Computed values

Calculations on an O atom (bonded to 1 In, 1 Ga and 1 Zn; 2.74 Å from the defect) at interstitial H (charge -1; as H on metal; nearest metals Zn at 1.7 Å, Zn at 1.7 Å, Ga at 2.6 Å, Ga at 3.1 Å and In at 3.3 Å) in a-InGaZnO (In:Ga:Zn = 1:4:1) with HSE06 on r²SCAN geometries (remark: such values missed their lab check; a learned potential made the glass; usually not the lowest form at this charge) yield a NQCC C_Q for ¹⁷O of 5.53 MHz.
With LAK on r²SCAN geometries, we obtain for an O atom (bonded to 1 In and 3 Ga; 2.69 Å from the defect) at an O vacancy holding one H (charge +1; as H on metal; the missing O was bonded to 3 Ga; nearest metals Ga at 1.9 Å, Ga at 2.3 Å, Ga at 2.7 Å, Ga at 2.9 Å and Ga at 2.9 Å) in amorphous In-Ga oxide (In:Ga = 1:2) (remark: such values missed their lab check; a learned potential made the glass) a NQCC C_Q for ¹⁷O of 3.49 MHz.
With HSE06 on r²SCAN geometries, we obtain for an O atom (bonded to 2 Ga and 1 Zn; 3.84 Å from the defect) at an O vacancy with one H 3.9 Å away (charge -1; as H on metal; the missing O was bonded to 3 Ga; the metals nearest to the vacant site are Ga at 1.3 Å, Ga at 1.5 Å, Zn at 1.8 Å, Zn at 3.2 Å and Zn at 3.3 Å) in amorphous Ga-Zn-O with Ga:Zn = 1:1 (remark: such values missed their lab check; a learned potential made the glass; metals trap two of the electrons) a NQCC C_Q for ¹⁷O of 5.11 MHz.
With HSE06 on r²SCAN geometries, we obtain for an O atom (bonded to 1 In and 2 Ga; to 2 In and 1 Ga without the defect; 2.46 Å from the defect) at an O vacancy holding two H (charge 0; as two H on metals; the missing O was bonded to 2 In and 2 Ga; nearest metals Ga at 1.6 Å, Ga at 1.9 Å, In at 2.9 Å, In at 3.4 Å and In at 3.5 Å) in a-InGaZnO (In:Ga:Zn = 3:2:1) (remark: such values missed their lab check; a learned potential made the glass; includes a lasting rearrangement of the glass) a NQCC C_Q for ¹⁷O of 4.93 MHz.
With r²SCAN, we obtain for an O atom (bonded to 2 In and 1 Zn; 3.06 Å from the defect) at an O vacancy holding one H (charge +1; as H on metal; the missing O was bonded to 3 In; nearest metals In at 2.0 Å, In at 2.1 Å, In at 2.4 Å, Ga at 3.1 Å and Zn at 3.3 Å) in a-InGaZnO (In:Ga:Zn = 2:3:1) (remark: such values missed their lab check; a learned potential made the glass) a NQCC C_Q for ¹⁷O of 5.68 MHz and an asymmetry parameter of the nuclear quadrupole interaction of 0.52.
Calculations on an O atom (bonded to 1 In, 1 Ga and 2 Zn at 1.86 to 2.15 Å) in a-InGaZnO (In:Ga:Zn = 1:2:1) (sample 5, generated by quenching, no defect introduced) with HSE06 on r²SCAN geometries (remark: such values missed their lab check; a learned potential made the glass) yield a NQCC C_Q for ¹⁷O of -2.93 MHz.
Calculations on an O atom (bonded to 1 In and 3 Zn; 3.45 Å from the defect) at an O vacancy (charge 0; the missing O was bonded to 1 In and 3 Zn; nearest metals Zn at 1.6 Å, Zn at 2.1 Å, Zn at 2.3 Å, In at 2.6 Å and Zn at 3.3 Å) in amorphous In-Zn oxide (In:Zn = 1:5) with HSE06 on r²SCAN geometries (remark: such values missed their lab check; a learned potential made the glass; the sign means little, as η is near 1) yield a NQCC C_Q for ¹⁷O of 2.35 MHz.
With r²SCAN, we obtain for an O atom (bonded to 3 In and 1 Zn at 1.99 to 2.29 Å) in a-InGaZnO (In:Ga:Zn = 2:1:3) (sample 4, generated by quenching, no defect introduced) (remark: such values missed their lab check; a learned potential made the glass) a NQCC C_Q for ¹⁷O of 2.54 MHz and an asymmetry parameter of the nuclear quadrupole interaction of 0.74.
With HSE06 on r²SCAN geometries, we obtain for an O atom (bonded to 4 Zn; 3.15 Å from the defect) at an O vacancy (charge 0; the missing O was bonded to 1 In and 3 Zn; nearest metals Zn at 1.7 Å, In at 2.4 Å, Zn at 2.4 Å, Zn at 2.7 Å and Zn at 3.0 Å) in amorphous In-Zn-O with In:Zn = 1:2 (remark: such values missed their lab check; a learned potential made the glass) a NQCC C_Q for ¹⁷O of 1.71 MHz.
Calculations on an O atom (bonded to 3 Ga; 2.09 Å from the defect) at an O vacancy holding two H (charge 0; as two H on metals; the missing O was bonded to 3 Ga; nearest metals Ga at 1.7 Å, Ga at 1.9 Å, Ga at 2.0 Å, Ga at 3.2 Å and Zn at 3.2 Å) in amorphous Ga-Zn-O with Ga:Zn = 5:1 with LAK on r²SCAN geometries (remark: such values missed their lab check; a learned potential made the glass; includes a lasting rearrangement of the glass) yield a NQCC C_Q for ¹⁷O of 3.03 MHz.
Calculations on an O atom (bonded to 3 In; 3.96 Å from the defect) at an O vacancy holding two H (charge 0; as two H on metals; the missing O was bonded to 4 In; nearest metals In at 2.1 Å, In at 2.2 Å, In at 2.4 Å, In at 2.9 Å and In at 3.9 Å) in In₂O₃ in the amorphous state with r²SCAN (remark: such values missed their lab check; a learned potential made the glass) yield a NQCC C_Q for ¹⁷O of 4.76 MHz and an asymmetry parameter of the nuclear quadrupole interaction of 0.46.
Calculations on an O atom (bonded to 2 In and 1 Ga; 3.79 Å from the defect) at an O vacancy (charge +2; the missing O was bonded to 3 Ga; nearest metals Ga at 2.2 Å, Ga at 2.6 Å, Ga at 2.9 Å, Ga at 3.1 Å and Ga at 3.1 Å) in amorphous In-Ga-O with In:Ga = 1:5 with LAK on r²SCAN geometries (remark: such values missed their lab check; a learned potential made the glass) yield a NQCC C_Q for ¹⁷O of 4.29 MHz.
Calculations on an O atom (bonded to 4 Zn at 1.93 to 2.09 Å) in amorphous Ga-Zn-O with Ga:Zn = 1:5 (sample 7, generated by quenching, no defect introduced) with HSE06 on r²SCAN geometries (remark: such values missed their lab check; a learned potential made the glass) yield a NQCC C_Q for ¹⁷O of 2.51 MHz.
With HSE06 on r²SCAN geometries, we obtain for an O atom (bonded to 2 In and 2 Zn; 3.12 Å from the defect) at an O vacancy (charge +2; the missing O was bonded to 3 In; nearest metals In at 2.3 Å, In at 2.7 Å, In at 2.8 Å, Zn at 2.9 Å and Zn at 3.0 Å) in amorphous In-Zn oxide (In:Zn = 2:1) (remark: such values missed their lab check; a learned potential made the glass; includes a lasting rearrangement of the glass) a NQCC C_Q for ¹⁷O of -1.64 MHz.
Calculations on an O atom (bonded to 3 Ga; 3.15 Å from the defect) (the higher in coupling of 2 such) at an O vacancy holding two H (charge +2; as one H on metal and a hydroxyl; the missing O was bonded to 3 Ga; nearest metals Ga at 1.7 Å, Ga at 2.1 Å, Ga at 2.9 Å, Ga at 3.3 Å and Ga at 3.4 Å) in amorphous Ga2O3 with HSE06 on r²SCAN geometries (remark: such values missed their lab check; a learned potential made the glass) yield a NQCC C_Q for ¹⁷O of 6.00 MHz.
With r²SCAN, we obtain for an O atom (bonded to 1 In, 1 Ga and 2 Zn at 1.91 to 2.33 Å) in a-InGaZnO (In:Ga:Zn = 2:1:2) (sample 5, generated by quenching, no defect introduced) (remark: such values missed their lab check; a learned potential made the glass) a NQCC C_Q for ¹⁷O of 1.88 MHz and an asymmetry parameter of the nuclear quadrupole interaction of 0.69.